Computed values

Compound  Symmetry  Case  measured  Functional  Remark  Result
Cu₂LaMgGe₂  P3̄m1  -  -  DFT-PBEsol  without LO-TO splitting  highest zone-center phonon 255 cm-1
aluminum antimonide  F4̄3m  -3% uniaxial strain along [111], other dimensions held  unstrained AlSb (F-43m): smallest direct gap = 2.3 eV (300 K)  DFT-PBEsol  -  calculated smallest direct gap 1.468 eV
Cd₆S₂SeTe₃  P3m1  -  -  DFT-r2SCAN  -  volume 30.7 Å³/atom
Au₃Nb₄  P6/mmm  -  -  DFT-r2SCAN  -  density of states within about 0.4 eV of the Fermi level 0.879 states/eV per atom
Lu₂YMgO  P4/mmm  -  -  MACE-MPA-0 (machine-learned potential)  -  volume 21.9 Å³/atom
Hf3PtSe8  P-3m1  +1.6% biaxial strain in the (0001) plane, other dimensions held  -  HSE06+D3(BJ)  -  calculated band gap 0.45 eV
Ag2CdSnBr6  R3  -  -  PET-MAD-S 1.6 (machine-learned potential)  without LO-TO splitting  highest zone-center phonon 154 cm-1
ordered Zr₀.₂₅Ti₀.₇₅Si  Pm  -  -  rMS-RPBEl  -  volume 15.7 Å³/atom
Al₂SiS  I4̄2d  -  -  PET-MAD-S 1.6 (machine-learned potential)  -  volume 21.6 Å³/atom
Lu₄Te₃SeS₃  C2  -  -  DFT-PBEsol  doubtful  mean electronic relative permittivity 9.992; long-wavelength refractive index (mean over directions) 3.161
β-Ta2H  C222  -  Ta2H (phase not stated): formation enthalpy = -32.6 kJ/mol (single crystal, 298 K)  PET-OMAD-S (machine-learned potential)  -  formation energy -0.20 eV/atom
PdSiTe  F4̄3m  on the lattice of PdGeTe  -  r²SCAN-L  -  density of states within about 0.2 eV of the Fermi level 0.206 states/eV per atom; mean Fermi velocity 4.710 10⁵ m/s
platinum monosulfide  P4₂/m  +1.5% biaxial strain in the (001) plane, other dimensions held  unstrained PtS (P42/mmc): band gap = 0.64 eV (thermal gap)  LAK  -  calculated band gap 0.49 eV
CaSrOTe  P6₃mc  -  -  DFT-PBEsol  -  lowest optical phonon at the zone centre (negative if imaginary) 45.37 cm⁻¹; mean electronic relative permittivity 4.906; long-wavelength refractive index (mean over directions) 2.215
RhAsSe  P2₁3  +0.75% biaxial strain in the (111) plane  -  DFT-HSE06  -  calculated smallest direct gap 1.960 eV
ordered AlP₀.₄Sb₀.₂As₀.₄  C2  -  -  DFT (LDA)  -  calculated band gap 1.22 eV
ordered Mg₀.₂₅Zn₀.₇₅Se₀.₅Te₀.₅  P3m1  -  -  DFT-PBEsol  -  elastic Debye temperature 219.9 K
ordered PbCdS₁.₅Te₀.₅  Cm  -  -  DFT-r2SCAN  -  volume 25.7 Å³/atom
Sc3In3Sn2GeAl3  P-1  -  -  DFT-HSE06  -  density of states within about 0.4 eV of the Fermi level 0.352 states/eV per atom; energy of mixing from ScInSnAl and ScInGeAl in the Pmmm structure 4.719 meV/atom
ZnLuCa  I4mm  on the lattice of CaLaZn  -  DFT-PBEsol  -  calculated band gap 0.00 eV
BiNbTi₂  P4/mmm  -  -  DFT-r2SCAN  -  lowest optical phonon at the zone centre (negative if imaginary) 117.4 cm⁻¹
BaSeBr  Immm  -4.5% uniaxial strain along [010], other dimensions held  -  DFT-r2SCAN  -  energy relative to the unstrained cell 8.715 meV/atom; uniaxial stress, positive in tension -1.770 GPa
SnAuSb  P3m1  -  -  DFT-HSE06  -  volume 24.9 Å³/atom
LuY₃O₆  P3m1  -  -  optPBE-vdW  -  volume 13.6 Å³/atom
WNb3Si3Ge  Pm  -  -  DFT-PBEsol  -  volume 15.7 Å³/atom
Ga₇N₂P₂As₃  R3m  +1.5% biaxial strain in the (0001) plane, other dimensions held  -  DFT-r2SCAN  -  lowest optical phonon at the zone centre (negative if imaginary) 39.26 cm⁻¹
Sr₂CaSb₂  P3̄m1  -  -  DFT-HSE06  -  electron effective mass 0.40 m_e
ordered Hg₀.₅Mg₀.₅S  P3m1  -  -  PET-OMAD-S (machine-learned potential)  -  bulk modulus 57 GPa
Al₃IrCo₂  P4/mmm  -  -  DFT-PBEsol  -  density of states within about 0.2 eV of the Fermi level 0.404 states/eV per atom; spin polarisation near the Fermi level 21.80 %; shear modulus (Hill average) 121.3 GPa; Young's modulus (Hill average) 305.2 GPa; elastic constant C11 325.7 GPa; elastic constant C12 159.9 GPa
zinc metagermanate  Amm2  -  -  GLLB-SC  -  calculated band gap 3.40 eV
cadmium metatantalate  C2/m  -  -  DFT-PBEsol  -  calculated smallest direct gap 3.810 eV
ordered In₀.₅Ga₀.₂₅Al₀.₂₅P  Pm  -  -  DFT-HSE06  -  calculated smallest direct gap 1.780 eV